crystal	space group	case	method	DOS within ~0.4 eV of EF [states/eV per atom]	degree of spin polarisation around EF [%]	total spin moment ms of the cell [μ_B]	maximum local spin moment [μ_B]
CaCoPdGe2	I-4m2	neutral Pd-on-Co antisite (PdCo), periodic cell with 25 atoms	GGA-PBEsol	0.608	0.54	2.835	0.617